Calculated properties

Q: What does r²SCAN-D4//PBE0-D3(BJ) give for the gas-phase reaction Co(CO)2(NO)(thf) → Co(CO)2(NO) + THF (thf: tetrahydrofuran) (remark: this method missed its lab check; the program warned about an electronic state)?
A: The bond dissociation enthalpy, ΔH_298 is 82.2 kJ mol⁻¹.